First-principles data

Task: estimate the r²SCAN result for P on Al's site in zinc-blende AlAs (space group F-43m).
Answer: nearest-neighbor P-As distance (charge state 0) 2.45 Å, displacement of P from the lattice site in charge state 0 0.11 Å, nearest-neighbor P-As distance (charge state -1) 2.41 Å and displacement of P from the lattice site in charge state -1 1.13 Å

Task: estimate the DD-RSH-CAM result for interstitial P in zinc-blende InAs (space group F-43m).
Answer: nearest-neighbor P-As distance (charge state +1) 2.31 Å

Q: What does HSE06 give for P_In in AlIn3As4 (space group P-43m) (ordered alloy)?
A: The nearest-neighbor P-As distance (charge state +2) is 2.38 Å and the displacement of P from the lattice site in charge state +2 is 0.02 Å.

Task: estimate the DD-RSH-CAM result for P on B's site in cubic BAs (space group F-43m).
Answer: nearest-neighbor P-As distance (charge state +2) 2.28 Å, displacement of P from the lattice site in charge state +2 0.04 Å, nearest-neighbor P-As distance (charge state +1) 2.29 Å, displacement of P from the lattice site in charge state +1 0.06 Å, nearest-neighbor P-As distance (charge state 0) 2.29 Å and displacement of P from the lattice site in charge state 0 0.14 Å